First-principles data

With GAM, we obtain for InAlTe2 [Cm] (+3% uniaxial strain along [100]) (remark: doubtful: it relaxed to a cell whose proportions differ from the given one's by over 8%) a strain energy per atom of 2.744 meV per atom and a uniaxial tensile stress (negative in compression) of 0.763 GPa. With PBEsol, we obtain for K₂S₅ [C2/m] (remark: without LO-TO splitting) an ω_max(Γ) of 485 cm-1. With LDA, we obtain for NbIrSi [F4̄3m] a ΔH_f of -0.7 eV atom⁻¹. Calculations on V₂CoSn [Immm] with r2SCAN yield a ΔH_f of 0.0 eV atom⁻¹.